{"formula": "CsKSnS3", "sg": "C2/m", "xc": "r2SCAN+rVV10", "magnitude of the K quadrupole coupling constant [MHz]": 1.20, "position of the highest-frequency peak in the potassium NQR spectrum [MHz]": 0.623, "main component Vzz of the EFG tensor at Sn [×10²¹ V/m²]": -14.6, "Sn quadrupolar asymmetry parameter ηQ": 0.93}
{"formula": "MgBeSn2P4", "sg": "I-4, no. 82", "xc": "r²SCAN", "magnitude of the Be quadrupole coupling constant [MHz]": 0.017, "position of the highest-frequency peak in the beryllium NQR spectrum [MHz]": 0.009, "main component Vzz of the EFG tensor at P [×10²¹ V/m²]": -9.08, "P quadrupolar asymmetry parameter ηQ": 0.61}
{"formula": "Na3Ce3InS8", "sg": "R-3m, no. 166", "xc": "r2SCAN+rVV10", "magnitude of the In quadrupole coupling constant [MHz]": 2.46, "position of the highest-frequency peak in the indium NQR spectrum [MHz]": 0.407}
{"formula": "LaMnFeGe2", "sg": "I-4m2, no. 119", "xc": "r²SCAN", "magnitude of the Ge quadrupole coupling constant [MHz]": 49.8, "position of the highest-frequency peak in the germanium NQR spectrum [MHz]": 8.26}
{"formula": "RbCaPuBr6", "sg": "P-31c, no. 163", "xc": "r2SCAN+U", "magnitude of the Ca quadrupole coupling constant [MHz]": 0.120, "position of the highest-frequency peak in the calcium NQR spectrum [MHz]": 0.024, "main component Vzz of the EFG tensor at Br [×10²¹ V/m²]": -7.97, "Br quadrupolar asymmetry parameter ηQ": 0.75, "magnitude of the Br quadrupole coupling constant [MHz]": 59.5, "position of the highest-frequency peak in the bromine NQR spectrum [MHz]": 32.4}
{"formula": "HfTiAs2Te2", "sg": "Imm2", "xc": "r²SCAN", "magnitude of the Ti quadrupole coupling constant [MHz]": 13.5, "position of the highest-frequency peak in the titanium NQR spectrum [MHz]": 2.89, "main component Vzz of the EFG tensor at As [×10²¹ V/m²]": 22.2, "As quadrupolar asymmetry parameter ηQ": 0.19, "magnitude of the As quadrupole coupling constant [MHz]": 167, "position of the highest-frequency peak in the arsenic NQR spectrum [MHz]": 84.1}
{"formula": "Ba2IrN", "sg": "P4/mmm, no. 123", "xc": "r2SCAN+rVV10", "magnitude of the N quadrupole coupling constant [MHz]": 1.96, "position of the highest-frequency peak in the nitrogen NQR spectrum [MHz]": 1.47}
{"formula": "SrNiZn", "sg": "C2/m, no. 12", "xc": "r²SCAN", "magnitude of the Ni quadrupole coupling constant [MHz]": 3.95, "position of the highest-frequency peak in the nickel NQR spectrum [MHz]": 2.13, "main component Vzz of the EFG tensor at Zn [×10²¹ V/m²]": 4.30, "Zn quadrupolar asymmetry parameter ηQ": 0.14, "magnitude of the Zn quadrupole coupling constant [MHz]": 12.7, "position of the highest-frequency peak in the zinc NQR spectrum [MHz]": 3.79}
{"formula": "KBi(SO4)Cl2", "sg": "P212121, no. 19", "xc": "r²SCAN", "magnitude of the Bi quadrupole coupling constant [MHz]": 411, "position of the highest-frequency peak in the bismuth NQR spectrum [MHz]": 65.1, "main component Vzz of the EFG tensor at S [×10²¹ V/m²]": -1.46, "S quadrupolar asymmetry parameter ηQ": 0.26, "magnitude of the S quadrupole coupling constant [MHz]": 2.44, "position of the highest-frequency peak in the sulfur NQR spectrum [MHz]": 1.24}
{"formula": "VCuZnAl", "sg": "P4mm, no. 99", "xc": "r²SCAN", "magnitude of the Cu quadrupole coupling constant [MHz]": 8.97, "position of the highest-frequency peak in the copper NQR spectrum [MHz]": 4.49, "main component Vzz of the EFG tensor at Zn [×10²¹ V/m²]": -1.46, "Zn quadrupolar asymmetry parameter ηQ": 0.00, "magnitude of the Zn quadrupole coupling constant [MHz]": 4.31, "position of the highest-frequency peak in the zinc NQR spectrum [MHz]": 1.29}
{"formula": "Na3Sc2TiTe6", "sg": "C2/m, no. 12", "xc": "r2SCAN+rVV10", "magnitude of the Ti quadrupole coupling constant [MHz]": 43.5, "position of the highest-frequency peak in the titanium NQR spectrum [MHz]": 9.25}
{"formula": "La2(C4O4)(SO4)2·4H2O", "sg": "P21/c, no. 14", "xc": "r2SCAN+rVV10", "magnitude of the S quadrupole coupling constant [MHz]": 2.45, "position of the highest-frequency peak in the sulfur NQR spectrum [MHz]": 1.23}
{"formula": "C15H11Br2MnN3", "sg": "C2/c", "xc": "r2SCAN+rVV10", "magnitude of the Br quadrupole coupling constant [MHz]": 104, "position of the highest-frequency peak in the bromine NQR spectrum [MHz]": 52.3}
{"formula": "La3NiAl5", "sg": "P-62m", "xc": "r²SCAN", "magnitude of the Ni quadrupole coupling constant [MHz]": 12.5, "position of the highest-frequency peak in the nickel NQR spectrum [MHz]": 6.27}
{"formula": "YSiBO5", "sg": "P3121, no. 152", "xc": "r²SCAN", "magnitude of the B quadrupole coupling constant [MHz]": 0.675, "position of the highest-frequency peak in the boron NQR spectrum [MHz]": 0.360}
{"formula": "Ti2TaAu", "sg": "P4/mmm, no. 123", "xc": "r²SCAN", "magnitude of the Ta quadrupole coupling constant [MHz]": 2071, "position of the highest-frequency peak in the tantalum NQR spectrum [MHz]": 444}
{"formula": "LaMoN3", "sg": "R3c, no. 161", "xc": "r²SCAN", "magnitude of the Mo quadrupole coupling constant [MHz]": 3.60, "position of the highest-frequency peak in the molybdenum NQR spectrum [MHz]": 1.08, "main component Vzz of the EFG tensor at N [×10²¹ V/m²]": -1.46, "N quadrupolar asymmetry parameter ηQ": 0.84, "magnitude of the N quadrupole coupling constant [MHz]": 0.723, "position of the highest-frequency peak in the nitrogen NQR spectrum [MHz]": 0.695}
{"formula": "HfTiSn", "sg": "P4/nmm, no. 129", "xc": "r²SCAN", "magnitude of the Ti quadrupole coupling constant [MHz]": 2.55, "position of the highest-frequency peak in the titanium NQR spectrum [MHz]": 0.529, "main component Vzz of the EFG tensor at Sn [×10²¹ V/m²]": -1.94, "Sn quadrupolar asymmetry parameter ηQ": 0.19}
{"formula": "ordered Cs0.25Rb0.25Na0.5I", "sg": "P2/m, no. 10", "xc": "r2SCAN+rVV10", "magnitude of the Rb quadrupole coupling constant [MHz]": 8.50, "position of the highest-frequency peak in the rubidium NQR spectrum [MHz]": 4.28}
{"formula": "C17H9Cl2NO3Zn", "sg": "P-1, no. 2", "xc": "r2SCAN+rVV10", "magnitude of the Zn quadrupole coupling constant [MHz]": 3.89, "position of the highest-frequency peak in the zinc NQR spectrum [MHz]": 1.04}
{"formula": "ScZr2N3", "sg": "P-3m1, no. 164", "xc": "r²SCAN", "magnitude of the Zr quadrupole coupling constant [MHz]": 1.78, "position of the highest-frequency peak in the zirconium NQR spectrum [MHz]": 0.535}
{"formula": "MnCr2HfS6", "sg": "R3, no. 146", "xc": "r²SCAN", "magnitude of the Hf quadrupole coupling constant [MHz]": 133, "position of the highest-frequency peak in the hafnium NQR spectrum [MHz]": 28.4}
{"formula": "Y3ONTe2", "sg": "Pnma", "xc": "r²SCAN", "magnitude of the N quadrupole coupling constant [MHz]": 0.712, "position of the highest-frequency peak in the nitrogen NQR spectrum [MHz]": 0.574}
{"formula": "BaZrSe2S", "sg": "P4/mmm, no. 123", "xc": "r2SCAN+rVV10", "magnitude of the S quadrupole coupling constant [MHz]": 0.620, "position of the highest-frequency peak in the sulfur NQR spectrum [MHz]": 0.310}